{"formula": "cubic ZrPtAuIn", "sg": "F-43m", "case": "197Au Mössbauer spectrum", "xc": "r2SCAN", "quadrupole splitting ΔEQ of Au [mm/s]": 0.00}
{"formula": "cubic PdAgAuBi", "sg": "F-43m", "case": "197Au Mössbauer spectrum", "xc": "r2SCAN", "quadrupole splitting ΔEQ of Au [mm/s]": 0.00}
{"formula": "cubic Rh2AuIn", "sg": "Fm-3m", "case": "197Au Mössbauer spectrum", "xc": "r2SCAN", "quadrupole splitting ΔEQ of Au [mm/s]": 0.00}
{"formula": "half-Heusler YAuPb", "case": "197Au Mössbauer spectrum", "xc": "r2SCAN", "quadrupole splitting ΔEQ of Au [mm/s]": 0.00}